DFT results

palladium (I4/mmm) by PBEsol -> calculated band gap 0.00 eV [experiment: Pd (Fm-3m): band gap 0 eV (a metal, no gap)]
TlCsHBr (P4mm) by LDA -> formation enthalpy -0.74 eV atom⁻¹
Na2H6SnO6, sheet by HSE06@PBE -> calculated band gap 5.70 eV
TaW6Mo (R-3m), +2.25% shear strain between [0001] and [1-100] by EAM (force field) -> E(ε) − E(0) 3.517 meV/atom, τ 3.116 GPa